Computed values

KMgCl2F (No. 123) was studied in r²SCAN, where its E_form equals -2.67 eV atom⁻¹.
Within r²SCAN, YAlB4 (Pbam) is found to have an E_form of -0.54 eV atom⁻¹.
Li2AgPuCl8 (No. 2) was studied in r²SCAN+U, where its E_form equals -1.63 eV atom⁻¹.
CuRhVS4 (Imma) was studied in r²SCAN, where its E_form equals -0.79 eV atom⁻¹.